ordered W0.5Mo0.5N [P3m1], P3m1 ordered phase, 6% dissimilar pairs | DFT (r2SCAN) | density of states within about 0.4 eV of the Fermi level: 0.360 states/eV per atom
CaPb2 [P6_3/mmc] | DFT (r2SCAN) | density of states within about 0.4 eV of the Fermi level: 0.377 states/eV per atom | highest zone-centre vibration of the computed cell: 170.9 cm⁻¹
ordered AuGa1.75Al0.25 [Amm2] | rSCAN | density of states within about 0.4 eV of the Fermi level: 0.272 states/eV per atom
C3HfMoTa [P-3m1] | DFT-LDA | density of states within about 0.4 eV of the Fermi level: 0.357 states/eV per atom
NbV3O8 [P2/m] | DFT (PBEsol) | density of states within about 0.4 eV of the Fermi level: 0.493 states/eV per atom | spin polarisation near the Fermi level: 85.24 % | largest spin moment on one atom: 1.367 μB
BiIn2Pt8 [P4/mmm] | rev-vdW-DF2 | density of states within about 0.4 eV of the Fermi level: 0.492 states/eV per atom
Ir3Pt5Si8 [Pm], at 4.5 gigapascals | WC | density of states within about 0.4 eV of the Fermi level: 0.187 states/eV per atom
AgCo2Pd [P2/m], ferromagnetic order | rSCAN | density of states within about 0.4 eV of the Fermi level: 0.860 states/eV per atom | spin polarisation near the Fermi level: -70.14 % | largest spin moment on one atom: 2.152 μB
Au3InPd4 [P-3m1] | LAK | density of states within about 0.4 eV of the Fermi level: 0.493 states/eV per atom
ScTaNi2Ga2 [Pmc21], on the lattice of ScTaPt2Ga2 | DFT (r2SCAN) | density of states within about 0.4 eV of the Fermi level: 0.734 states/eV per atom
C3MoSi2 [P3m1], biaxially strained by +1% in the (0001) plane | DFT (r2SCAN) | density of states within about 0.4 eV of the Fermi level: 0.321 states/eV per atom
VFe6Co5 [Cmmm] | revPBE (remark: doubtful) | density of states within about 0.4 eV of the Fermi level: 0.766 states/eV per atom | spin polarisation near the Fermi level: -42.90 % | largest spin moment on one atom: 2.828 μB
C3NbTa2 [C2/m], C2/m-type ordering | DFT (PBEsol) | density of states within about 0.4 eV of the Fermi level: 0.333 states/eV per atom
VNbMo2O10 [P4mm], +2.4% shear strain between [001] and [100] | DFT (PBE) | density of states within about 0.4 eV of the Fermi level: 0.250 states/eV per atom | spin polarisation near the Fermi level: -10.11 % | largest spin moment on one atom: 0.544 μB | energy relative to the unstrained cell: 0.543 meV/atom | shear stress: 0.478 GPa
Nb2O8TiW [Pm], biaxially strained by +0.8% in the (001) plane | DFT (PBE) | density of states within about 0.4 eV of the Fermi level: 0.509 states/eV per atom | mean in-plane stress, positive in tension: 2.139 GPa
MnVO4 [P21/c], +1.6% biaxial strain in the (010) plane | DFT (PBE) | density of states within about 0.4 eV of the Fermi level: 0.341 states/eV per atom | spin polarisation near the Fermi level: 64.58 % | largest spin moment on one atom: 2.753 μB | energy relative to the unstrained cell: 4.735 meV/atom | mean in-plane stress, positive in tension: 4.828 GPa
YAlB2N4 [P3m1] | r2SCAN+rVV10 | density of states within about 0.4 eV of the Fermi level: 0.319 states/eV per atom
HfN3Zr2 [P6_3/mmc] | DFT (PBEsol) | density of states within about 0.4 eV of the Fermi level: 0.260 states/eV per atom | energy relative to the P-6m2 order: -0.156 meV/atom
CNZr2 [P-1] | DFT (PBE) | density of states within about 0.4 eV of the Fermi level: 0.264 states/eV per atom
NbO8Zr3 [I4/mmm], at 3 gigapascals | DFT (PBE) | density of states within about 0.4 eV of the Fermi level: 0.336 states/eV per atom
rhombohedral Bi [R-3m] | revPBE (remark: doubtful) | density of states within about 0.4 eV of the Fermi level: 0.192 states/eV per atom
S8Sn3V [P2/m], under uniaxial strain of +1.5% in the [100] direction, other dimensions fixed | DFT-LDA | density of states within about 0.4 eV of the Fermi level: 0.357 states/eV per atom | spin polarisation near the Fermi level: 36.41 % | largest spin moment on one atom: 0.698 μB
Cr4GeS8 [F-43m], same cell size and shape as V4GeS8 | DFT (r2SCAN) (remark: doubtful) | density of states within about 0.4 eV of the Fermi level: 0.163 states/eV per atom | spin polarisation near the Fermi level: 54.41 %
N2NbTi [C2] | DFT (PBE) | density of states within about 0.4 eV of the Fermi level: 0.431 states/eV per atom
B5InP6 [Amm2] | optB88-vdW | density of states within about 0.4 eV of the Fermi level: 0.097 states/eV per atom
HfN6Nb2Ti3 [P3m1], at 4 gigapascals | RPBE | density of states within about 0.4 eV of the Fermi level: 0.416 states/eV per atom
one-dimensional long-period superstructure PdCu3 [P4/mmm], +1.8% shear strain between [001] and [100] | DFT (PBEsol) | density of states within about 0.4 eV of the Fermi level: 0.300 states/eV per atom | energy relative to the unstrained cell: 1.175 meV/atom | shear stress: 1.731 GPa
W2C [Pbcn] | DFT-LDA | density of states within about 0.4 eV of the Fermi level: 0.473 states/eV per atom
AuCu7In4 [P2/m], same cell size and shape as Ni7AuIn4 | r2SCAN+rVV10 | density of states within about 0.4 eV of the Fermi level: 0.209 states/eV per atom
Ge2InBiTe5 [P-3m1] | DFT (r2SCAN) | density of states within about 0.4 eV of the Fermi level: 0.188 states/eV per atom
Al4C4Hf [P-3m1] | optB88-vdW | density of states within about 0.4 eV of the Fermi level: 0.106 states/eV per atom
CoNi3Si8 [P4/mmm], biaxially strained by +2% in the (001) plane | DFT-LDA | density of states within about 0.4 eV of the Fermi level: 0.231 states/eV per atom